| formula | case | method | remark | result |
|---|---|---|---|---|
| amorphous SiO2 with 4.1 OH/nm² | reaction O-SiH(NMe2)2* + H2O → O-SiH(NMe2)(OH)* + HNMe2 (co-reactant's ligand exchange; following O-H* + SiH(NMe2)3 → O-SiH(NMe2)2* + HNMe2; the grafted Si is bonded to one O of the surface), 1.45 nm² surface cell | RPBE//r2SCAN+rVV10 | r2SCAN+rVV10 missed its lab check on barriers; a higher saddle may lie on the way; one patch of a glass that a learned potential made; the by-product is still bonded | reverse barrier from the adsorbed products 0.27 eV |
| otherwise H-covered Si(110) | reaction Ge2H6(g) → Ge2H5* + H* (dissociative adsorption) at two bonded surface atoms (bare Si and bare Si), 1.25 nm² cell | r2SCAN+rVV10 | this method missed its lab check on barriers; other bonds change too; the product isn't quite the equation's | reverse barrier 1.19 eV |